Computed values

PBEsol run on Ag2BeI3Br (Cm, monoclinic) finished: εs = 6.4
r2SCAN+D4 run on Ag2Rb3KSb2 (Pm, monoclinic) finished: me* = 0.42 m_e
TM run on Bi4P2S3 (P-3m1) finished: me* = 0.15 m_e
PBEsol run on Cr2PdNi3P3 (Amm2) finished: excess enthalpy over a mechanical mixture of P-62m PdNiP and P-62m CrNiP = -7.285 meV atom⁻¹, ν (Hill average) = 0.304, longitudinal wave speed cL in a polycrystal = 6.215 km s⁻¹, transverse acoustic velocity vT in polycrystalline form = 3.295 km s⁻¹, Debye temperature from elastic constants = 486.9 K
HSE06 run on Hf2SnSiO8 (Cmm2) finished: calculated minimum vertical band gap = 4.717 eV
r2SCAN run on ZnMg4O5 (I4/mmm, tetragonal), at 12 GPa finished: a = 2.920 Å, c lattice constant = 20.64 Å, calculated density = 4.577 g/cm^3, average nearest-neighbour interatomic distance = 2.052 Å, minimum first-shell distance around Zn = 2.065 Å, d_max from Zn to its first coordination shell = 2.097 Å
PBEsol run on ZnCd2PbSe4 (Pm, monoclinic), -1.2% biaxial strain in the (001) plane finished: strain energy per atom = 1.384 meV atom⁻¹, avg. in-plane stress (+ = tension) = -0.690 GPa
r2SCAN+SOC run on CaAlGa3 (I-4m2) finished: density of states within about 0.2 eV of the Fermi energy = 0.228 states/eV per atom
PBEsol run on CsRb2Br3 (P-3m1) finished: hole conductivity effective mass (directional harmonic mean) = 1.359 m_e, VRH shear modulus G = 6.48 GPa, aggregate Young's modulus Y (VRH) = 16.75 GPa, elastic constant C11 = 21.53 GPa, elastic constant C12 = 7.47 GPa
PBEsol run on In3MgBa2 (Cm, monoclinic) finished: electrical resistivity at 300 K = 73.8 uOhm cm
r2SCAN run on AgCu2Ba3O6 (C2/m, monoclinic) finished: calculated density = 6.565 g/cm^3, average nearest-neighbour interatomic distance = 2.163 Å, a = 9.480 Å, unit-cell edge length b = 5.767 Å, c lattice constant = 6.898 Å, angle between the a and c axes of the conventional cell = 94.60 deg
r2SCAN run on TiNb2Al9 (Fmmm), at 7.5 GPa finished: frequency of the lowest Γ-point optical mode (negative values denote imaginary frequencies) = 138.4 cm⁻¹
PBEsol run on Cu2GaBSe4 (I-4) finished: average volume per atom = 18.9 Å³/atom
mBEEF run on MnCuCaGe2 (I-4m2, tetragonal) finished: net spin moment = 0.79 μ_B/atom
PBEsol run on Cu2BeBr4 (I-42m, tetragonal) finished: elastic constant C33 = 45.18 GPa, elastic constant C44 = 20.94 GPa, max. Γ phonon freq. (computed cell) = 478.3 cm⁻¹, ν (Hill average) = 0.302, longitudinal wave speed cL in a polycrystal = 3.175 km s⁻¹, transverse acoustic velocity vT in polycrystalline form = 1.690 km s⁻¹
HSE06 run on Ac4N2O2BrCl (Cm, monoclinic) finished: calculated band-gap energy = 2.66 eV